Computed values

At the r2SCAN level, HfTi$_{5}$N$_{4}$ (C2/m, monoclinic) shows a computed band gap of 0.0 eV.
According to r2SCAN, Li$_{4}$MgGe (P6/mmm, hexagonal) has a formation energy of -0.3 eV/atom.
According to r²SCAN+U, A-site-ordered perovskite YCu$_{3}$Cr$_{4}$O$_{12}$ has a shear modulus of 114 GPa and a Young's modulus of 293 GPa.
According to r²SCAN+rVV10, KSbS$_{2}$ (C2/c, monoclinic) has an energy given off on taking up O2 of 4.74 eV per molecule and a mass that the first step takes up as O2 of 7.1 %.